First-principles data

DFT-PBEsol run on BSbO4 (1 0 0) surface [I-4, #82], 12.0 Å slab finished: surface energy γ = 1.13 J m-2